Task: estimate the r2SCAN+D3(BJ) result for WSeTe in P-6m2 (-0.75% biaxial strain in the (0001) plane) (remark: without LO-TO splitting).
Answer: ω_max(Γ) 300 cm⁻¹